| Compound | Symmetry | Theory | Remark | Energy of mixing from AuZn and AuMg in the Pm-3m structure [meV/atom] |
|---|---|---|---|---|
| Au3MgZn2 | P-3m1 | DFT-PBE | doubtful: it includes the strain energy of another functional's geometry | -13.13 |